Relaxed structures from a DFT study of interstitial Li at the perfect basal screw dislocation in AlN (P63mc)

They can include metastable forms and reference structures, such as a clean host or a free molecule. Learned potentials proposed many of the starting structures, and made any amorphous part.

The defect in the dipole's cell (Al288LiN288, charge -1), relaxed in r2SCAN:
577
Lattice="16.2484 -14.9327 1.5532 16.1962 14.9327 -1.5536 0 0 12.4276" pbc="T T T"
N 22.728 7.108 -0.704
Al 10.141 7.734 -0.571
Al 20.951 7.733 -0.509
N 20.939 9.653 -0.472
N 20.852 4.781 -0.416
Al 11.946 5.27 -0.382
N 11.935 7.161 -0.425
N 17.32 7.189 -0.382
Al 15.528 7.771 -0.362
N 15.526 9.666 -0.352
Al 11.941 10.237 -0.422
Al 17.32 10.262 -0.358
N 15.533 4.692 -0.291
Al 17.326 5.293 -0.318
N 17.318 12.158 -0.283
N 11.927 2.186 -0.169
N 17.323 2.206 -0.157
Al 15.534 2.795 -0.151
Al 15.525 12.745 -0.247
N 15.577 -0.292 0.106
Al 11.961 0.284 0.149
Al 17.367 0.311 0.075
N 21.029 -0.354 0.204
N 3.774 2.201 0.19
Al 29.051 2.797 0.184
N 11.966 -2.796 0.346
N 17.361 -2.778 0.289
Al 15.566 -2.19 0.258
N 10.202 -0.313 0.342
N 25.426 2.184 0.341
Al 20.876 -2.27 0.393
Al 10.176 -2.202 0.489
Al 7.441 2.785 0.526
N 10.166 -5.267 0.603
N 7.438 4.682 0.596
Al 25.453 5.283 0.577
Al 22.759 -4.659 0.702
N 22.733 -2.708 0.766
Al 23.635 7.728 0.813
Al 6.534 -4.689 0.908
N 6.521 -2.781 0.948
Al 22.804 -0.579 0.873
Al 23.65 2.786 0.899
N 26.403 -5.316 0.981
N 23.697 4.717 0.953
Al 9.225 5.261 0.968
N 9.215 7.16 0.969
Al 26.409 -2.208 1.131
Al 20.006 5.322 1.146
N 20.01 7.211 1.075
Al 12.836 7.758 1.137
N 12.839 9.649 1.139
Al 20.025 10.245 1.096
N 28.2 -2.807 1.238
Al 4.731 -2.207 1.166
N 9.177 2.181 1.234
N 12.846 4.679 1.197
N 18.217 4.707 1.248
Al 14.636 5.28 1.248
N 14.629 7.176 1.193
Al 18.221 7.782 1.163
N 18.221 9.676 1.184
Al 14.629 10.253 1.206
Al 6.48 0.319 1.303
N 20.004 2.204 1.289
N 14.634 12.146 1.294
Al 18.224 12.739 1.278
N 4.72 -0.305 1.375
N 26.462 -0.327 1.37
N 14.628 2.195 1.419
Al 12.84 2.786 1.369
Al 18.226 2.808 1.371
N 31.775 -0.29 1.457
Al 1.116 0.302 1.47
Al 28.2 0.297 1.465
Al 14.66 0.296 1.638
N 14.651 -12.73 1.678
Al 18.24 -12.135 1.704
N 12.88 -0.302 1.716
N 18.275 -0.29 1.658
Al 20.066 0.328 1.658
N 28.161 2.198 1.734
N 18.257 -10.235 1.845
Al 14.66 -9.65 1.849
N 14.664 -2.786 1.826
Al 18.248 -2.188 1.846
Al 4.682 2.804 1.786
N 12.872 -10.238 1.904
Al 20.047 -9.642 1.937
N 14.66 -7.752 1.912
Al 18.25 -7.167 1.937
N 18.251 -5.274 1.927
Al 14.66 -4.682 1.91
Al 12.87 -2.199 1.87
Al 9.222 0.264 1.888
N 6.436 2.173 1.946
Al 26.368 2.79 1.884
N 20.048 -7.748 2.028
Al 12.861 -7.167 1.974
N 12.869 -5.272 1.986
Al 20.042 -4.697 2.028
N 20.027 -2.806 1.975
N 9.254 -7.746 2.143
N 9.237 -2.781 2.087
N 26.389 4.687 2.087
Al 6.505 5.264 2.141
Al 9.244 -4.689 2.17
Al 23.673 -7.177 2.267
N 23.685 -5.265 2.264
N 7.454 -5.279 2.432
Al 23.777 -2.354 2.447
N 23.806 -0.497 2.388
N 22.719 7.194 2.413
Al 25.512 -4.743 2.53
Al 7.454 -2.196 2.489
Al 22.734 5.295 2.46
Al 10.138 7.737 2.547
N 22.682 2.133 2.596
N 10.155 4.673 2.564
Al 20.93 7.781 2.601
N 20.934 9.678 2.638
N 25.542 -2.868 2.661
N 3.817 -2.785 2.719
N 7.504 -0.299 2.706
N 20.933 4.71 2.683
Al 11.944 5.27 2.725
N 11.934 7.162 2.684
N 17.317 7.189 2.725
Al 15.526 7.772 2.746
Al 11.939 10.234 2.692
Al 17.322 10.26 2.749
Al 29.089 -2.197 2.822
Al 10.151 2.786 2.777
Al 20.933 2.807 2.794
N 15.529 4.691 2.817
Al 17.32 5.293 2.791
N 15.528 9.666 2.758
N 17.32 12.156 2.825
Al 25.481 0.245 2.927
N 11.927 2.185 2.936
N 17.314 2.203 2.947
Al 15.527 12.744 2.863
N 2.024 -0.293 2.998
N 29.108 -0.302 2.998
Al 3.806 0.307 2.979
Al 30.878 0.302 3.038
Al 15.528 2.794 2.955
N 17.343 -12.732 3.234
Al 15.552 -12.139 3.246
N 15.563 -0.294 3.209
Al 17.348 0.309 3.176
N 20.972 -0.317 3.283
Al 11.96 0.284 3.253
N 3.775 2.2 3.297
Al 29.063 2.798 3.294
N 15.565 -10.24 3.388
Al 17.354 -9.649 3.406
N 17.346 -2.784 3.399
Al 15.557 -2.192 3.366
N 10.202 -0.311 3.446
N 25.422 2.173 3.434
N 20.956 -10.229 3.491
Al 11.97 -9.649 3.484
N 17.354 -7.754 3.483
N 11.959 -7.748 3.536
Al 15.558 -7.165 3.467
N 15.56 -5.27 3.466
Al 11.962 -4.688 3.545
Al 17.351 -4.68 3.471
N 11.966 -2.795 3.451
Al 20.965 -2.218 3.529
Al 20.953 -7.183 3.608
N 20.955 -5.292 3.593
Al 10.177 -2.198 3.593
Al 22.726 0.349 3.565
Al 7.442 2.783 3.634
Al 10.159 -7.16 3.679
N 10.167 -5.26 3.71
N 7.438 4.678 3.704
Al 25.453 5.287 3.664
N 22.754 -7.767 3.793
Al 22.751 -4.736 3.821
N 22.726 -2.864 3.865
Al 23.645 7.782 3.932
Al 6.536 -4.678 4.009
Al 23.677 2.823 3.99
N 23.663 4.709 3.996
N 26.398 -5.309 4.105
N 6.522 -2.774 4.053
Al 9.228 5.254 4.077
N 9.219 7.147 4.08
Al 20.019 5.297 4.236
N 20.014 7.194 4.167
Al 12.833 7.761 4.247
Al 20.021 10.261 4.206
Al 4.731 -2.204 4.271
Al 26.421 -2.205 4.264
N 9.178 2.18 4.342
N 12.841 4.681 4.305
N 18.222 4.706 4.347
N 14.626 7.177 4.3
Al 18.222 7.777 4.268
N 12.838 9.651 4.251
N 18.225 9.674 4.292
Al 14.627 10.255 4.315
N 28.201 -2.809 4.354
Al 6.481 0.318 4.411
N 19.989 2.204 4.397
Al 14.631 5.282 4.355
N 14.631 12.149 4.402
Al 18.223 12.744 4.385
N 4.72 -0.303 4.482
N 26.437 -0.325 4.455
N 14.62 2.195 4.524
Al 12.835 2.787 4.476
Al 18.213 2.807 4.473
N 31.781 -0.292 4.571
Al 1.119 0.303 4.58
Al 28.186 0.296 4.569
Al 14.651 0.296 4.743
N 14.66 -12.731 4.787
Al 18.241 -12.137 4.811
N 12.874 -0.303 4.822
N 18.239 -0.294 4.759
Al 20.015 0.319 4.757
N 28.16 2.2 4.834
N 14.66 -2.787 4.935
Al 18.249 -2.192 4.944
Al 4.682 2.802 4.894
N 12.881 -10.238 5.012
N 18.256 -10.238 4.953
Al 14.666 -9.649 4.957
Al 20.046 -9.649 5.048
N 14.662 -7.752 5.02
Al 18.253 -7.166 5.046
N 18.254 -5.272 5.033
Al 14.66 -4.682 5.017
Al 12.868 -2.198 4.978
Al 9.223 0.263 4.995
Al 26.371 2.794 4.983
N 20.046 -7.759 5.143
Al 12.864 -7.164 5.08
N 12.869 -5.27 5.092
Al 20.048 -4.686 5.126
N 20.031 -2.792 5.067
N 23.735 -0.325 5.147
N 6.436 2.172 5.054
N 9.244 -7.742 5.247
N 9.24 -2.77 5.192
N 26.381 4.695 5.173
Al 9.251 -4.671 5.277
Al 6.505 5.261 5.252
Al 23.677 -7.195 5.384
N 23.688 -5.305 5.378
Al 23.679 -2.197 5.396
N 7.458 -5.249 5.541
Al 22.724 5.314 5.546
N 22.72 7.208 5.502
Al 25.476 -4.695 5.635
Al 7.454 -2.193 5.596
N 22.661 2.173 5.605
Al 10.132 7.754 5.647
N 10.155 4.669 5.674
Al 20.926 7.784 5.699
N 20.933 9.681 5.739
N 3.817 -2.776 5.827
N 25.463 -2.801 5.754
N 7.504 -0.298 5.814
N 20.928 4.724 5.787
Al 11.94 5.274 5.834
N 11.927 7.168 5.792
N 17.316 7.191 5.828
Al 11.927 10.248 5.795
Al 29.086 -2.189 5.934
Al 10.152 2.785 5.887
Al 20.911 2.823 5.905
N 15.526 4.694 5.92
Al 17.317 5.297 5.891
Al 15.524 7.774 5.852
N 15.528 9.668 5.864
Al 17.322 10.261 5.855
N 17.32 12.158 5.931
Al 25.411 0.27 6.015
N 11.928 2.185 6.045
N 17.296 2.205 6.046
Al 15.527 12.748 5.969
N 2.025 -0.291 6.107
N 29.095 -0.296 6.102
Al 3.807 0.308 6.087
Al 30.87 0.304 6.144
Al 15.516 2.797 6.059
N 17.347 -12.732 6.343
N 15.548 -0.296 6.316
Al 17.326 0.309 6.279
Al 15.558 -12.137 6.355
N 20.923 -0.289 6.356
Al 11.962 0.284 6.364
N 3.775 2.2 6.406
Al 29.066 2.803 6.397
N 15.569 -10.238 6.496
Al 17.357 -9.647 6.514
N 17.347 -2.785 6.503
Al 15.557 -2.192 6.472
Al 22.685 0.358 6.451
N 25.399 2.207 6.51
N 20.956 -10.233 6.601
Al 11.969 -9.645 6.585
N 17.355 -7.751 6.591
N 11.958 -7.745 6.64
Al 15.56 -7.163 6.574
N 15.561 -5.268 6.573
Al 17.354 -4.678 6.577
N 11.966 -2.792 6.56
Al 20.951 -2.192 6.617
N 10.203 -0.309 6.557
Al 20.958 -7.174 6.713
N 20.961 -5.282 6.693
Al 11.964 -4.684 6.652
Al 10.178 -2.195 6.704
Al 7.442 2.783 6.744
Al 10.162 -7.152 6.783
N 10.168 -5.254 6.813
N 7.439 4.677 6.814
Al 25.46 5.312 6.759
N 22.751 -7.775 6.906
Al 22.755 -4.69 6.893
N 22.721 -2.807 6.895
Al 23.651 2.882 7.015
N 23.675 4.759 7.048
Al 23.642 7.772 7.044
Al 6.534 -4.67 7.122
N 26.385 -5.286 7.198
N 6.52 -2.768 7.162
Al 9.225 5.26 7.18
N 9.213 7.155 7.178
Al 20.005 5.319 7.336
N 20.009 7.209 7.264
N 12.836 9.658 7.35
Al 20.022 10.257 7.315
Al 4.73 -2.2 7.381
Al 26.39 -2.16 7.355
N 12.842 4.682 7.41
N 18.21 4.715 7.447
N 14.625 7.179 7.406
Al 12.832 7.766 7.35
Al 18.218 7.783 7.374
N 18.222 9.677 7.398
Al 14.625 10.258 7.418
N 28.176 -2.793 7.454
N 26.402 -0.283 7.55
Al 6.481 0.318 7.519
N 9.178 2.18 7.452
N 19.944 2.219 7.486
Al 14.631 5.284 7.462
N 14.626 12.153 7.505
Al 18.223 12.744 7.492
N 4.72 -0.301 7.591
N 14.624 2.196 7.636
Al 12.837 2.788 7.585
Al 18.185 2.817 7.572
N 31.778 -0.288 7.677
Al 1.117 0.306 7.687
Al 28.158 0.31 7.67
Al 19.981 0.336 7.837
N 14.66 -12.729 7.891
Al 18.242 -12.134 7.92
N 12.877 -0.302 7.934
N 18.217 -0.294 7.855
Al 14.656 0.297 7.857
N 28.16 2.213 7.928
N 14.661 -2.784 8.044
Al 18.253 -2.189 8.046
N 23.711 -0.305 8.003
Al 4.683 2.805 8.002
N 12.88 -10.232 8.113
N 18.259 -10.235 8.061
Al 14.666 -9.646 8.062
N 14.662 -7.749 8.126
N 18.258 -5.266 8.141
Al 14.661 -4.68 8.125
Al 12.869 -2.198 8.088
Al 9.224 0.265 8.106
Al 26.376 2.824 8.063
Al 20.048 -9.642 8.155
Al 12.864 -7.162 8.187
Al 18.255 -7.161 8.153
N 12.869 -5.268 8.199
Al 20.054 -4.675 8.224
N 20.04 -2.786 8.166
N 6.436 2.172 8.162
N 9.249 -7.723 8.346
N 20.049 -7.75 8.251
N 9.239 -2.774 8.301
N 26.386 4.721 8.26
Al 9.249 -4.678 8.386
Al 23.667 -2.153 8.427
Al 6.507 5.27 8.357
Al 23.672 -7.172 8.484
N 23.678 -5.272 8.472
N 22.599 2.38 8.505
N 7.455 -5.254 8.647
Al 22.73 5.272 8.649
N 22.719 7.187 8.605
Al 25.47 -4.672 8.73
Al 7.454 -2.196 8.707
Al 10.134 7.748 8.742
N 25.447 -2.773 8.848
N 10.153 4.676 8.78
Al 20.931 7.772 8.806
N 20.933 9.674 8.845
N 3.816 -2.778 8.934
N 7.504 -0.299 8.924
N 20.895 4.769 8.893
Al 11.942 5.274 8.94
N 11.929 7.167 8.896
N 17.316 7.194 8.936
Al 11.929 10.25 8.895
Al 29.081 -2.181 9.029
Al 10.151 2.789 8.994
Al 20.875 2.887 8.958
N 15.527 4.693 9.027
Al 17.317 5.299 9
Al 15.525 7.775 8.958
N 15.527 9.67 8.968
Al 17.321 10.263 8.962
N 17.318 12.159 9.036
Al 25.326 0.369 9.131
Al 15.525 12.748 9.073
N 2.024 -0.29 9.212
N 29.087 -0.288 9.198
Al 3.806 0.308 9.195
Al 30.863 0.307 9.247
Al 22.641 0.559 9.226
N 11.927 2.186 9.153
N 17.31 2.206 9.165
Al 15.525 2.796 9.172
N 15.566 -0.292 9.432
N 20.907 -0.279 9.393
Al 17.353 0.31 9.399
N 17.343 -12.728 9.45
Al 15.552 -12.135 9.464
Al 11.962 0.285 9.473
N 3.775 2.201 9.512
Al 29.046 2.802 9.506
N 15.565 -10.237 9.603
Al 17.354 -9.645 9.621
N 17.35 -2.777 9.61
Al 15.56 -2.189 9.58
N 25.462 2.27 9.59
N 20.959 -10.227 9.708
Al 11.97 -9.638 9.69
N 17.355 -7.75 9.696
N 11.963 -7.74 9.746
Al 15.559 -7.162 9.681
N 15.563 -5.267 9.68
Al 17.355 -4.674 9.682
N 11.967 -2.795 9.669
Al 20.977 -2.157 9.701
N 10.203 -0.311 9.666
Al 20.965 -7.161 9.817
N 20.975 -5.263 9.796
Al 11.961 -4.689 9.761
Al 10.177 -2.2 9.813
Al 7.441 2.785 9.849
Al 10.159 -7.163 9.896
N 10.167 -5.261 9.924
N 7.438 4.681 9.919
Al 25.443 5.268 9.868
N 22.756 -7.762 10.011
Al 22.765 -4.647 9.991
N 22.767 -2.736 10.008
Al 23.623 2.723 10.111
N 23.681 4.695 10.132
Al 6.535 -4.684 10.234
Al 23.634 7.722 10.162
N 26.389 -5.296 10.283
N 6.521 -2.777 10.271
Al 9.223 5.267 10.285
N 9.21 7.168 10.283
Al 26.395 -2.169 10.443
N 20.005 7.221 10.375
Al 20.026 10.242 10.425
Al 4.73 -2.206 10.49
N 12.845 4.68 10.517
Al 19.998 5.337 10.454
N 14.628 7.178 10.513
Al 12.834 7.762 10.455
Al 18.219 7.787 10.483
N 12.836 9.654 10.452
N 18.219 9.68 10.506
Al 14.627 10.257 10.524
N 28.184 -2.79 10.551
N 26.386 -0.283 10.628
Al 6.481 0.318 10.626
N 9.177 2.182 10.558
N 20.007 2.221 10.602
N 18.21 4.709 10.554
Al 14.636 5.282 10.57
N 14.629 12.151 10.611
Al 18.224 12.739 10.598
N 4.72 -0.305 10.697
N 14.627 2.196 10.745
Al 12.84 2.787 10.691
Al 18.222 2.81 10.685
N 31.775 -0.288 10.778
Al 1.115 0.304 10.792
Al 28.154 0.308 10.76
N 14.649 -12.726 10.999
Al 18.241 -12.133 11.027
N 12.881 -0.302 11.041
N 18.29 -0.283 10.982
Al 14.66 0.297 10.965
Al 20.091 0.335 10.953
Al 18.255 -2.181 11.147
N 28.144 2.206 11.051
Al 4.683 2.806 11.107
N 12.87 -10.233 11.223
N 18.26 -10.232 11.167
Al 14.659 -9.649 11.171
N 14.661 -7.751 11.233
N 18.258 -5.268 11.246
Al 14.661 -4.68 11.232
N 14.664 -2.784 11.151
N 20.039 -2.791 11.245
Al 12.87 -2.199 11.194
Al 9.223 0.264 11.211
Al 26.342 2.806 11.19
Al 20.049 -9.637 11.26
Al 12.863 -7.165 11.296
Al 18.253 -7.163 11.258
N 12.87 -5.27 11.308
Al 20.05 -4.686 11.317
N 6.436 2.173 11.268
N 20.052 -7.739 11.354
N 9.236 -2.782 11.408
N 26.368 4.699 11.401
N 9.25 -7.75 11.457
Al 9.242 -4.691 11.495
Li 22.785 0.85 11.494
Al 6.505 5.272 11.461
Al 23.668 -7.157 11.589
N 23.672 -5.24 11.588
Al 23.776 -2.244 11.59
N 7.452 -5.281 11.758
Al 25.503 -4.722 11.838
Al 7.454 -2.198 11.813
N 22.673 2.672 11.813
Al 22.738 5.069 11.767
N 10.154 4.679 11.884
N 25.528 -2.864 11.953
N 3.817 -2.787 12.042
N 23.928 -0.491 11.965
N 7.503 -0.3 12.03
Al 29.082 -2.189 12.135
Al 10.151 2.79 12.098
Al 20.897 2.893 12.108
N 2.024 -0.293 12.317
N 29.084 -0.294 12.299
Al 3.806 0.307 12.3
Al 25.508 0.283 12.278
Al 30.864 0.303 12.35
N 17.342 -12.729 12.555
Al 15.549 -12.137 12.568
N 15.564 -10.239 12.709
Al 17.353 -9.648 12.726
N 20.958 -10.227 12.812
Al 11.956 -9.649 12.803
N 17.354 -7.752 12.801
Al 15.558 -7.164 12.787
N 15.565 -5.267 12.786
Al 17.356 -4.676 12.789
N 11.959 -7.748 12.854
Al 20.961 -7.157 12.926
N 20.968 -5.247 12.909
Al 11.96 -4.691 12.867
Al 10.156 -7.171 12.998
N 22.753 -7.757 13.113
